r²SCAN+rVV10 predicts that a Bi atom occupying a Mo lattice site (Bi_Mo) (site 1 of 3) in VMo3S3Te5 (P1) (1 in 6) has a substitutional energy of 3.90 eV.

r²SCAN predicts that the AlCdSbSe(11-20) surface (R3m) (6.5 Å film) has a specific surface energy of 0.50 J/m^2.

HSE06 predicts that the LuYO3(0001) surface (R-3) (14.9 Å film) has a calculated Eg (direct) of 3.577 eV.

MS1 predicts that the InPdBa(010) surface (C2/m) (9.5 Å film) has an electron work function of 3.02 eV.

r²SCAN gives the Ag4AuPd(100) surface (C2/m) (8.5 Å film) a specific surface energy of 1.12 J/m^2.

HSE06 predicts that the AgAuSc(110) surface (P4/mmm) (7.4 Å film) has a DOS near EF (about ±0.2 eV) of 0.540 states/eV per atom.

WC predicts that Co3V (Pm-3m) has a DOS near EF (about ±0.4 eV) of 1.017 states/eV per atom.

PBEsol predicts that the (001) surface of YS2 (P21/c) (3.9 Å film) has a valence band maximum below the vacuum level of 6.26 eV.